First-principles data

DD-RSH-CAM gives a Feᵢ center in ordered Ga₀.₅Al₀.₅Sb (P4̄m2, tetragonal) (atomically ordered alloy) a distance from the Fe atom to its nearest neighbour, Sb (charge +2) of 2.74 Å and a distance from the Fe atom to its nearest neighbour, Ga (charge +1) of 2.65 Å.